Compound	Space group	Case	Functional	Remark	Ge 2p core-electron binding energy shift (ΔCEBE) relative to the pristine lattice [eV]
diamond-cubic Ge	Fd-3m, #227	complex formed by a Ga substitutional and interstitial O, at the measured lattice, charge -1, atom: Ge with 1 O at 1.81 Å, 1 Ga at 2.41 Å and 2 Ge at 2.42 Å, 1.8 Å from the defect	r2SCAN ΔSCF	such values missed their lab check; one k-point can split like atoms by about 0.3 eV; it made Ge-O's shifts about four times too small	-0.34